Calculated properties

K2Hf3Pd9As3P4 (P-6, #174); r²SCAN+rVV10; G 54 GPa; Young's modulus 142 GPa
CsLi2I3 (Cmcm); r2SCAN; G 7 GPa; Young's modulus 18 GPa
La2BeB7 (Pnma, #62); r²SCAN+rVV10; G 131 GPa; Young's modulus 303 GPa
In4HfSe2S6 (R3m, #160); r²SCAN+rVV10; G 23 GPa; Young's modulus 60 GPa
ScNi3 (Pmc21); r2SCAN; G 66 GPa; Young's modulus 173 GPa
Rb3LiMgCl6 (R-3c, #167); r²SCAN+rVV10; G 10 GPa; Young's modulus 26 GPa
NaSc7Hf2N10 (R3m); LDA; G 115 GPa; Young's modulus 289 GPa
TaW4C5 (P63/mmc, #194); r2SCAN; G 271 GPa; Young's modulus 658 GPa
Nb2WB2 (P4/mbm, #127); r2SCAN; G 206 GPa; Young's modulus 497 GPa
LuRhO3 perovskite; r2SCAN; G 77 GPa; Young's modulus 206 GPa
AuRh2S4 (P2/m, #10); r²SCAN+rVV10; G 16 GPa; Young's modulus 45 GPa
LaMoO5 (P-1, #2); r²SCAN+U; G 26 GPa; Young's modulus 69 GPa